crystal  space group  case  functional  remark  result
IrCu5Al6  Pmmm  -  LDA  -  density of electronic states g(E) within roughly 0.4 eV on either side of the Fermi level 0.236 states/eV per atom
MoN (molybdenum mononitride)  No. 194  Bi incorporated on the Mo sublattice (BiMo) (site 2 of 2), 1 in every 16 substituted  PBE  -  density of electronic states g(E) within roughly 0.4 eV on either side of the Fermi level 0.434 states/eV per atom
φ-AgIn2  I4/mcm  Cd substituting for In, 25% Cd  r2SCAN  -  density of electronic states g(E) within roughly 0.4 eV on either side of the Fermi level 0.367 states/eV per atom
ScNi₂Si₂  No. 139  Co incorporated on the Ni sublattice (CoNi), dopant: Co, 10%  PBE  -  density of electronic states g(E) within roughly 0.4 eV on either side of the Fermi level 0.660 states/eV per atom; spin polarization around the Fermi energy -1.92 %; net spin magnetic moment per cell 0.835 Bohr magnetons; maximum local spin moment 0.351 Bohr magnetons
HfZrN  Pmn21  -  r2SCAN+SOC  -  density of electronic states g(E) within roughly 0.4 eV on either side of the Fermi level 0.417 states/eV per atom
TiNbInC  No. 187  Ag incorporated on the In sublattice (AgIn) (next to 6 In and 6 Nb), 1 in every 8 substituted  PBEsol  -  density of electronic states g(E) within roughly 0.4 eV on either side of the Fermi level 0.428 states/eV per atom
Hf3CN2  C2/c  -  r2SCAN+D3(BJ)-ATM  doubtful  density of electronic states g(E) within roughly 0.4 eV on either side of the Fermi level 0.213 states/eV per atom
NbW₃S₈  No. 25  neutral S vacancy (VS) (site 1 of 4), 24-atom simulation cell  GFN1-xTB (tight binding)  -  density of electronic states g(E) within roughly 0.4 eV on either side of the Fermi level 0.342 states/eV per atom
fluorite-type PtGa₂  -  -  r2SCAN  doubtful  density of electronic states g(E) within roughly 0.4 eV on either side of the Fermi level 0.316 states/eV per atom
Ir₂PtNiSi₄  No. 6  -  r2SCAN  -  density of electronic states g(E) within roughly 0.4 eV on either side of the Fermi level 0.221 states/eV per atom
AgPt  No. 123  -  PBEsol  doubtful  density of electronic states g(E) within roughly 0.4 eV on either side of the Fermi level 0.664 states/eV per atom
Hf₆C₅  No. 12  B incorporated on the C sublattice (BC) (site 3 of 3), 1 in every 15 substituted  r2SCAN  -  density of electronic states g(E) within roughly 0.4 eV on either side of the Fermi level 0.208 states/eV per atom
Ta₂Si₃C₅  No. 119  -  r2SCAN  -  density of electronic states g(E) within roughly 0.4 eV on either side of the Fermi level 0.391 states/eV per atom
TaNb₅As₆  No. 187  -  LAK  -  density of electronic states g(E) within roughly 0.4 eV on either side of the Fermi level 0.219 states/eV per atom
Pt2S2SeTe  Pm  -  PBE+D3(BJ)  -  density of electronic states g(E) within roughly 0.4 eV on either side of the Fermi level 0.272 states/eV per atom
Hf2ZrNbO8  C222  -  WC  -  density of electronic states g(E) within roughly 0.4 eV on either side of the Fermi level 0.319 states/eV per atom
Ta₆CN₂  No. 149  -  PBEsol  -  density of electronic states g(E) within roughly 0.4 eV on either side of the Fermi level 0.306 states/eV per atom
HfNbS₄  No. 164  -  optB88-vdW  -  density of electronic states g(E) within roughly 0.4 eV on either side of the Fermi level 0.339 states/eV per atom
epsilon-Cu₃Sn  No. 59  -  r2SCAN  -  density of electronic states g(E) within roughly 0.4 eV on either side of the Fermi level 0.254 states/eV per atom
Li₅Bi  No. 155  neutral Li vacancy (VLi) (next to 3 Bi and 9 Li), 24-atom simulation cell  PBE+D3(BJ)  -  density of electronic states g(E) within roughly 0.4 eV on either side of the Fermi level 0.359 states/eV per atom
Pd₂In₂Bi  No. 156  -  r2SCAN+rVV10  -  density of electronic states g(E) within roughly 0.4 eV on either side of the Fermi level 0.403 states/eV per atom
1T-TiTe2  P-3m1  Bi substituting for Te, under -1.6% of biaxial strain in the (0001) plane, 25% Bi  r2SCAN+rVV10  -  density of electronic states g(E) within roughly 0.4 eV on either side of the Fermi level 0.484 states/eV per atom
Hf2Zr2NbN5  R3m  O substituting for N (next to 3 Hf and 3 Nb), 1 in 20  PBE  -  density of electronic states g(E) within roughly 0.4 eV on either side of the Fermi level 0.325 states/eV per atom
Ti2Sn2S5Te3  Pm  Cl substituting for S (site 4 of 5), 20% Cl  PBE+D3(BJ)  -  density of electronic states g(E) within roughly 0.4 eV on either side of the Fermi level 0.355 states/eV per atom